Calculated properties

binary-encounter-Bethe (BEB) theory on G0W0 levels//ωB97X-D3(BJ) predicts that gaseous PCl2(OSiMe3) (name: dichloro(trimethylsiloxy)phosphine) (remark: not checked against measurements) has a total ionisation cross section σ_ion for 10 eV electrons of 0.00559 Å², a total ionisation cross section σ_ion for 12 eV electrons of 0.554 Å², a total ionisation cross section σ_ion for 15 eV electrons of 3.02 Å², a total ionisation cross section σ_ion for 20 eV electrons of 8.80 Å², a total ionisation cross section σ_ion for 30 eV electrons of 16.8 Å² and a total ionisation cross section σ_ion for 50 eV electrons of 23.1 Å².
binary-encounter-Bethe (BEB) theory on G0W0 levels//ωB97X-D3(BJ) gives gaseous ZrCl2Br (name: bromodichlorozirconium) (remark: not checked against measurements) a total ionisation cross section σ_ion for 10 eV electrons of 0.209 Å², a total ionisation cross section σ_ion for 12 eV electrons of 0.572 Å², a total ionisation cross section σ_ion for 15 eV electrons of 3.05 Å², a total ionisation cross section σ_ion for 20 eV electrons of 7.07 Å², a total ionisation cross section σ_ion for 30 eV electrons of 11.8 Å² and a total ionisation cross section σ_ion for 50 eV electrons of 15.2 Å².
binary-encounter-Bethe (BEB) theory on G0W0 levels//ωB97X-D3(BJ) predicts that gaseous Al(OiPr)2 (name: diisopropoxoaluminium) (remark: not checked against measurements) has a total ionisation cross section σ_ion for 10 eV electrons of 0.253 Å², a total ionisation cross section σ_ion for 12 eV electrons of 0.986 Å², a total ionisation cross section σ_ion for 15 eV electrons of 3.21 Å², a total ionisation cross section σ_ion for 20 eV electrons of 8.54 Å², a total ionisation cross section σ_ion for 30 eV electrons of 16.3 Å² and a total ionisation cross section σ_ion for 50 eV electrons of 22.7 Å².
binary-encounter-Bethe (BEB) theory on Hartree-Fock orbitals with an ωB97M-V threshold predicts that gaseous Te2 (name: ditellurium) (remark: not checked against measurements; its ionization threshold is unsure) has a total ionisation cross section σ_ion for 10 eV electrons of 1.09 Å² and a total ionisation cross section σ_ion for 12 eV electrons of 2.68 Å².